Computed values

With ωB97M-V/SMD//B3LYP-D4, we obtain for the first intermediate in the cleavage of the Si–O bond of the SiO2 cluster model Si(OH)F2-OSiH3 by H3PO4 in aqueous solution (6 further explicit waters, etchant at 1 mol/L, associative path; at this point: adduct) a WBI(Si–O_leaving) of 0.69, an IAO charge on the central Si atom of 1.96 e and a leaving O atom charge (IAO) of -1.03 e.
With r2SCAN+rVV10//rev-vdW-DF2, we obtain for the reaction AlH2(acac)* → AlH(acac)* + H* on Al/Cu-terminated θ-CuAl2(101) (acac: acetylacetonate) (remark: the same calculation in rev-vdW-DF2 missed its lab check; the surface itself rearranges) an activation energy from the adsorbed reactant of 0.11 eV and a transition-state energy relative to the gas-phase reactant of -1.75 eV.
Calculations on antipolar orthorhombic (Pbca) HfO2 with Gd on 6.25% of the cation sites and compensating vacancies on 1.56% of the O sites (clamped to the polar phase's (001) plane at -1% biaxial strain, in its own lowest orientation, one quasi-random Hf30Gd2O63 cell) with r2SCAN (remark: not checked against measurements) yield a shortest axis of the pseudocubic unit cell of 4.999 Å, a middle pseudocubic lattice parameter of 5.119 Å and a longest pseudocubic axis of 5.214 Å.
With r2SCAN+rVV10, we obtain for vacancy-compensated P42/nmc HfO2 with 6.25 cation% La and 1.56% of the O sites empty (dopants filling adjacent cation layers in sequence, layer normal along c of the polar phase) (stress-free, Hf30La2O63 cell) (remark: the tetragonal cell is distorted, and is tetragonal only on average) a mean bond distance of La to its bonded neighbours of 2.456 Å and a mean bond distance of Hf to its bonded neighbours of 2.135 Å.
With RPBE on rev-vdW-DF2 geometries, we obtain for individual Ga atom on a free-standing 1H-TaS2 monolayer in which O occupies one S site of the upper S plane (remark: not checked against measurements) an Ea for penetration of the sheet from above, from the landing site of 4.28 eV and a penetration barrier from below, relative to the landing site of 4.33 eV.
With rev-vdW-DF2, we obtain for an ordered monolayer of the alcohol C8H18O (R-OH → RO* + ½ H2, R = octyl) on pristine Al(111) (3.63 molecules per nm², 1 per cell) (remark: this kind of calculation missed its lab check; such tilts were far too large) a tail-group tilt (from surface normal) of 50 deg.
With HSE06-D3(BJ), we obtain for the band of the bend of OH bonded to two Hf (the 3rd highest in wavenumber of 3 such; 4 modes per cell) on hydroxylated monoclinic HfO2(001) (bridging OH density 7.6 nm⁻²) (1.1 nm² cell) (remark: such values missed their lab check in r2SCAN+rVV10; less sure, as it couples to atoms that were held) an intensity-weighted average harmonic wavenumber of 625 cm-1.
With HSE06 on r2SCAN geometries, we obtain for interstitial fluorine at the basal 90° Shockley partial with an silicon core in SiC [P6_3mc] (4H polytype, Burgers vector 1/3⟨1-100⟩, line along ⟨11-20⟩, glide plane (0001), core structure: glide set, with the double-period reconstruction, one defect per 12.3 Å of line) (remark: the same calculation in r2SCAN missed its lab check in Si) an Eb to the dislocation (Eb > 0 attractive), EF at midgap, q_core = +1, q_bulk = -1 of 2.82 eV, an Eb to the dislocation (q = +1, Eb > 0 attractive) of 4.04 eV and an Eb to the dislocation (q = -1, Eb > 0 attractive) of 1.81 eV.
Calculations on an O atom (of a hydroxyl; neighbours Zn at 2.01 Å (which has 3 O), In at 2.17 Å (5 O); H at 1.001 Å; 1.0 Å from the defect) at an O vacancy holding two H (charge +2; as one H on metal and a hydroxyl; the missing O was bonded to 3 In and 1 Zn; nearest metals Zn at 1.8 Å, In at 2.2 Å, In at 2.3 Å, In at 2.8 Å and In at 3.0 Å) in amorphous indium-zinc oxide (1:1 In:Zn) with r2SCAN (remark: not checked against measurements; a learned potential made the glass; without the cell's charged background, about 0.2 eV higher per unit of positive charge; with the core hole its sign may differ) yield an O 1s binding energy shift in the initial-state approximation, relative to the O mean in the pristine film of 0.92 eV and an initial-state O 1s core-level binding energy shift relative to the same atom in the defect-free structure of 1.24 eV.
With rev-vdW-DF2, we obtain for individual Hf atom on a free-standing 1H-TaS2 monolayer in which O occupies one S site of the upper S plane (where it lands from below) a net Bader charge of Hf of 1.56 e, a local magnetic moment on the Hf atom from Hirshfeld partitioning of 0.00 μB, a N↑ − N↓ of 0.0 μB, a r_min(Hf–S) of 2.32 Å and a r_min(Hf–Ta) of 3.08 Å.
Calculations on an ordered monolayer of the thiol C11H24OS (R-SH → RS* + ½ H2, R = 11-hydroxyundecyl) on bare Ir(111) (3.93 molecules per nm², 1 per cell) with rev-vdW-DF2 yield a total number of gauche linkages in the tails of 0 per cell, a number of adsorbate–surface bonds averaged over the molecules of 3 per molecule and an average length of the bonds between the molecule's sulfur and surface iridium of 2.56 Å.
Calculations on a C atom (in C2H5Zn; bonded to 3 H and C) of reacted ZnEt2 (split into C2H5Zn (on Ge and O) and C2H5 (on Si)) on Si0.5Ge0.5(100), with OH on each dimer's Si and H on its Ge, on alternate sides of the row (coverage 0.82 per nm²) with r2SCAN on r2SCAN+rVV10 geometries (remark: one random arrangement of the alloy; other products may be lower) yield a C Bader charge (ground state) of 0.02 e, a Bader charge of C with the core hole (hole charge included) of -1.10 e and a ΔN_Bader of the adsorbate (core-hole state minus ground state, overestimates charge transfer) of 0.24.
Calculations on germanium replacing boron (Ge(B)) in cubic BAs (net spin 0 μB at charge +1 and 1 μB at charge 0) with HISS (remark: this method missed its lab check) yield a (1+/0) charge transition level above the VBM of 2.15 eV and a (1+/0) charge transition level below the CBM of 0.00 eV.
With ωB97X-D3(BJ), we obtain for Sc(CH3)2Br + Al(CH3)3 → Sc(CH3)3 + Al(CH3)2Br (gas-phase ligand exchange) a R_Sc–Br (reacting bond in reactant 1) of 2.47 Å, a Mayer bond order of the first reactant's reacting scandium–bromine bond of 0.98, a q_Hirshfeld(Sc) in the first reactant of 0.74 e, a length of the reacting Al–C bond in the second reactant of 1.96 Å, an Al–C Mayer bond order in the second reactant (reacting bond) of 1.05 and an aluminum partial charge in reactant 2 (Hirshfeld scheme) of 0.59 e.
With r2SCAN+rVV10, we obtain for hydroxylated α-Al2O3(1-102), with 4.1 terminal OH and 4.1 bridging OH per nm², after adsorbing 1.6 HCl per nm² (1.22 nm² cell) (remark: the starting surface has a lower form) an initial-state mean Bader charge of the surface aluminum atoms that go on to bond 1 added Cl of 2.60 e, a mean atoms-in-molecules (AIM) Bader charge after the modification for surface Al having 1 added Cl in its coordination shell of 2.58 e, a mean d(Al–O) of intact back bonds, pre-modification, surface Al receiving 1 added Cl of 1.969 Å and a mean interatomic distance along intact Al–O back bonds in the modified surface, for surface Al binding 1 added Cl of 1.920 Å.
With r2SCAN+rVV10, we obtain for a free-standing (112) slab of tetragonal (P42/nmc) ZrO2 with 8 cation layers (indexed on a 3.6 × 3.6 × 5.2 Å cell, with 1 × (O replaced by NH) on each face per 37 Å² cell) (remark: not checked against measurements) a mean metal–ligand bond length of surface OH species attached to 2 metal centres of 2.33 Å and a mean Bader charge of surface μ_2-OH of -0.74 e.